Simulation summary

Compound & Symmetry & Case & Method & Result & expt. \\
\hline
hexagonal PbTaSe$_2$ & P-6m2 & - & r2SCAN & density of states within about 0.2 eV of the Fermi energy 0.391 states/eV per atom; average v$_F$ 5.528 10⁵ m/s & - \\
hexagonal gallium nitride & - & biaxially strained by +1% in the (0001) plane & GW (G₀W₀@PBE) & calculated E$_g$ (direct) 2.973 eV & unstrained GaN (wurtzite, P63mc): band gap 3.39 eV (298 K) \\